Li2CrVO4 (No. 12) | r²SCAN | average spin moment per Cr atom including induced moments: 2.87 Bohr magnetons | average spin moment per V atom including induced moments: 1.87 Bohr magnetons
CsFe(SeO4)2 (No. 164) | r²SCAN+U | average spin moment per Fe atom including induced moments: 5 Bohr magnetons
InVSbO6 (C2/c) | r²SCAN+U | average spin moment per V atom including induced moments: 1 Bohr magnetons
Sr3Fe2ScO9 (P-3m1) | r²SCAN | average spin moment per Fe atom including induced moments: 3.49 Bohr magnetons
Ba2SmReO6 (No. 225) | r²SCAN (remark: With all its spins parallel, the crystal lies 18 meV per spin above this order in r2SCAN, which is far more than in the model. So its spins don't follow the model, and none of these values can be relied on) | average spin moment per Re atom including induced moments: 1.84 Bohr magnetons
CsMnBr2Cl (No. 123) | r²SCAN+U+rVV10 | average spin moment per Mn atom including induced moments: 5 Bohr magnetons
FrNiI3 (No. 194) | r²SCAN+U+rVV10 | average spin moment per Ni atom including induced moments: 2 Bohr magnetons
NiCl2·6H2O (C2/m) | r²SCAN+U+rVV10 | average spin moment per Ni atom including induced moments: 2 Bohr magnetons